DFT results

CuSnO2 (P4mm) was studied in r²SCAN (remark: doubtful), where its near-Fermi-level density of states (DOS, window half-width ≈ 0.2 eV) equals 0.311 states/eV per atom. ε-Ti2N (P42/mnm) (+0.5% biaxial strain in the (001) plane) was studied in GGA-PBE, where its near-Fermi-level density of states (DOS, window half-width ≈ 0.2 eV) equals 0.497 states/eV per atom, its ΔE vs. the undeformed cell equals 0.789 meV/atom and its average in-plane stress (tensile positive) equals 2.160 GPa. Within r²SCAN, Nb2RuCu (P4/mmm) (-3% uniaxial strain along [001], other dimensions held) is found to have a near-Fermi-level density of states (DOS, window half-width ≈ 0.2 eV) of 0.709 states/eV per atom, a mean Fermi speed of 3.183 10⁵ m/s, a ΔE vs. the undeformed cell of 11.42 meV/atom and a uniaxial stress (tension positive) of -7.805 GPa. Within vdW-DF-C09, MoC (F-43m) is found to have a near-Fermi-level density of states (DOS, window half-width ≈ 0.2 eV) of 0.621 states/eV per atom and a mean Fermi speed of 3.805 10⁵ m/s.